DFT results

[rev-vdW-DF2] Si3GeO8 (R-3), -1.5% biaxial strain in the (0001) plane: computed energy gap = 3.28 eV